Computed values

HSEsol predicts that a neutral Zr antisite on the Te site (site 2 of 2) in zirconium telluride Zr2Te in No. 12 (36 atoms/cell) has a density of states within about 0.4 eV of the Fermi level of 0.597 states/eV per atom. PET-OMat-S (machine-learned potential) predicts that the (010) surface of Pd6Ag5Bi in Cmmm (18.7 Å film) has a surface energy of 1.1 J/m². SevenNet-0 (machine-learned potential) predicts that the Cu3AsSe4 (010) surface in No. 31 (d_slab = 13.4 Å) has a surface energy of 0.2 J/m². r2SCAN predicts that a (100) surface slab of yttrium gallium silicide Y2GaSi2 (thickness t ≈ 8 Å (ordered-cell indices)) has a work function of 3.5 eV.